First-principles data

| crystal | case | method | remark | quadrupole interaction constant C_Q of the ⁷¹Ga nucleus [MHz] | asymmetry parameter η of the electric field gradient tensor |
|---|---|---|---|---|---|
| amorphous oxide of Ga and Zn in the atomic ratio 1:2 | Ga atom (neighbours O at 1.84, 1.87 and 1.92 Å; H at 1.54 Å; nearest metal Ga at 3.06 Å; 1.54 Å from the defect) at an O vacancy holding two H (charge 0; as two H on metals; the missing O was bonded to 1 Ga and 3 Zn; nearest metals Zn at 2.0 Å, Ga at 2.2 Å, Zn at 2.3 Å, Zn at 2.3 Å and Ga at 3.3 Å) | HSE06 on r2SCAN geometries | such values missed their lab check; a learned potential made the glass | -21.0 | 0.70 |
| amorphous In-Ga-Zn oxide (In:Ga:Zn = 1:4:1) | Ga atom (bonded to 4 O and 1 H; to 5 O without the defect; 1.82 Å from the defect) at an O vacancy holding one H (charge +1; as H on metal; the missing O was bonded to 3 Ga and 1 Zn; nearest metals Ga at 1.8 Å, Ga at 2.0 Å, Ga at 2.4 Å, Zn at 2.6 Å and Ga at 3.6 Å) | DFT-r2SCAN | such values missed their lab check; a learned potential made the glass | 13.0 | 0.16 |